Simulation summary

Y7CoI12 (space group R-3) by r²SCANh -> computed largest gap near E_F 1.494 eV, computed occupied-unoccupied gap 0.887 eV
Ba2Pd4Zn3Ga (space group P-4m2), neutral Zn vacancy (4-fold site), 30-atom cell, from the pure elements by SG4 (remark: doubtful: it includes the strain energy of another functional's geometry) -> E_f 1.23 eV
K2 O4 P1 Tl1(100) surface (space group Imm2), 14.2 Å thick by HSE -> computed lowest direct bandgap 3.618 eV
TiNiSi-type LaPdSn by GGA-PBEsol -> electronic DOS in a window of about ±0.4 eV centered on the Fermi energy 0.702 states/eV per atom, arithmetic mean of the Voigt and Reuss shear moduli 29.12 GPa, VRH-averaged elastic modulus E 78.60 GPa, Hill-averaged Poisson ratio 0.349, longitudinal wave velocity of the polycrystalline aggregate 3.842 km s⁻¹, shear sound speed (polycrystalline) 1.848 km s⁻¹
Ca2 N3 P1 (space group Cmce) by HSE -> computed E_g 3.89 eV
Al2 Fe1 Mn4 V1 (space group P4/mmm) by vdW-DF-cx (remark: doubtful: it includes the strain energy of another functional's geometry) -> Mn2FeAl–Mn2VAl mixing energy (Fm-3m endmembers as reference) -19.54 meV atom⁻¹
Au2 Ca5 Sn1 (space group Fmmm), neutral missing tin atom (v_Sn), periodic cell with 32 atoms by r²SCAN -> electronic DOS in a window of about ±0.4 eV centered on the Fermi energy 0.628 states/eV per atom
Ca1 Ni1 O3(100) surface (space group I4/mcm), 10.1 Å thick by HSE (remark: doubtful) -> electronic DOS in a window of about ±0.2 eV centered on the Fermi energy 0.097 states/eV per atom
Al1 Ta3 (space group Pm-3n), zirconium substitutional on tantalum (Zr_Ta), substitution level 1/24 by GGA-PBEsol -> energy of substitution 0.12 eV
Pd2 V3 (space group I4/mmm), tantalum substitutional on vanadium (Ta_V) (13-fold site), substitution level 1/15 by PBEsol+DMFT -> long-time d-shell moment in the paramagnet (maximum over sites) 0.284 μ_B, largest instantaneous d-shell magnetic moment 1.940 μ_B
P4 Pa3 (space group I-43d), arsenic substitutional on phosphorus (As_P), substitution level 1/16 by r²SCAN -> electronic DOS in a window of about ±0.4 eV centered on the Fermi energy 1.347 states/eV per atom
S2 Se6 Sn3 Ti1, freestanding sheet by GGA-PBEsol -> electronic DOS in a window of about ±0.4 eV centered on the Fermi energy 0.225 states/eV per atom